DFT results

- Ba5Mn3O12F (P63/m), (0001) surface, ending in half a plane of Ba over 3 O: r2SCAN+U γ$_{surf}$ 0.48 J m-2
- (001) Mn$_{3}$B$_{4}$ surface (Immm, No. 71), outermost layer Mn, subsurface B: r2SCAN γ$_{surf}$ 2.35 J m-2
- (10$\bar{1}$1) CaNiAl$_{9}$ surface (P6$_{3}$/mmc, No. 194), outermost layer Al, subsurface Al and 4 Al: r2SCAN γ$_{surf}$ 0.93 J m-2
- (001) Ca$_{3}$AlN$_{3}$ surface (P2$_{1}$/c, No. 14), outermost layer Ca, subsurface N: r2SCAN γ$_{surf}$ 1.09 J m-2
- Ca3Al2N4 (C2/c), (101) surface, ending in Al over N: r2SCAN γ$_{surf}$ 1.17 J m-2
- (0001) CuTi$_{2}$S$_{4}$ surface (R$\bar{3}$m, No. 166), outermost layer a half layer of Ti, subsurface Cu and 3 S: r2SCAN γ$_{surf}$ 0.85 J m-2
- (101) Mg$_{3}$Pd$_{4}$Ga surface (I4/mmm, No. 139), outermost layer a half layer of Mg, subsurface Pd: r2SCAN γ$_{surf}$ 1.35 J m-2
- (010) manganese metasilicate surface (C2/c, No. 15), outermost layer MnO$_{2}$, subsurface Mn: r2SCAN+U γ$_{surf}$ 0.92 J m-2
- double perovskite Ca2FeOsO6 (P21/c), (10-1) surface, ending in half a plane of O over half a plane of O, O, Ca2FeOs, O, 2 O, 2 O and O: r2SCAN+U γ$_{surf}$ 1.40 J m-2
- ZrNiGa2 (I4mm), (110) surface, ending in half a plane of Ni2Ga4 over Zr: r2SCAN γ$_{surf}$ 1.65 J m-2
- (210) α-manganese selenide surface (Fm$\bar{3}$m, No. 225), outermost layer MnSe, subsurface MnSe: r2SCAN γ$_{surf}$ 0.54 J m-2
- (0001) D019 yttrium trialuminide surface, outermost layer YAl$_{3}$, subsurface YAl$_{3}$: r2SCAN γ$_{surf}$ 1.40 J m-2
- (011) indium oxide surface (Pbca, No. 61), outermost layer a half layer of O, subsurface In (out of In$_{2}$O), InO (out of In$_{2}$O), a half layer of O and In: r2SCAN γ$_{surf}$ 1.44 J m-2
- (1$\bar{1}$0) C$_{12}$H$_{24}$Br$_{2}$FeN$_{24}$O$_{6}$ surface (P$\bar{1}$, No. 2), outermost layer H (out of 3 H), subsurface BrO, 2 H (out of 3 H) and H: r2SCAN+rVV10 γ$_{surf}$ 0.26 J m-2
- (101) SrCuV$_{2}$O$_{7}$ surface (Pnma, No. 62), outermost layer 2 O, subsurface Cu (out of CuV), V (out of CuV), 2 O and 2 O: r2SCAN γ$_{surf}$ 0.66 J m-2
- (130) Hf$_{3}$AlN surface (Cmcm, No. 63), outermost layer Al, subsurface 3 Hf: r2SCAN γ$_{surf}$ 1.95 J m-2
- (010) Y$_{2}$RuIrGa surface (Imm2, No. 44), outermost layer Y, subsurface RuIrGa: r2SCAN γ$_{surf}$ 1.26 J m-2
- CaCu4P2 (P42/mnm), (211) surface, ending in Cu over CuP: r2SCAN γ$_{surf}$ 1.00 J m-2
- BiPS4 (Ibca), (101) surface, ending in BiS4 over S: r2SCAN+rVV10 γ$_{surf}$ 0.24 J m-2
- (100) Bi$_{12}$GeO$_{20}$ surface (I23, No. 197), outermost layer a half layer of O, subsurface 2 O: r2SCAN γ$_{surf}$ 0.70 J m-2
- (102) bismuth copper oxyselenide surface (P4/nmm, No. 129), outermost layer CuO, subsurface Se: r2SCAN γ$_{surf}$ 0.46 J m-2
- (100) zinc aluminate spinel surface, outermost layer a half layer of Zn, subsurface 2 O: r2SCAN γ$_{surf}$ 1.71 J m-2
- AlB2-type TaB2 (P6/mmm), (10-11) surface, ending in B over Ta: r2SCAN γ$_{surf}$ 1.51 J m-2
- Co8Zn (I4/mmm), (301) surface, ending in Co8Zn over Co8Zn: r2SCAN γ$_{surf}$ 2.20 J m-2